- AgLaCoAl$_{2}$ (P4/mmm): PBEsol+SOC mean density of states in a window of roughly ±0.2 eV centred on E$_{F}$ 0.603 states/eV per atom
- HfPt$_{2}$ (Cmcm): MS-B86bl mean density of states in a window of roughly ±0.2 eV centred on E$_{F}$ 0.657 states/eV per atom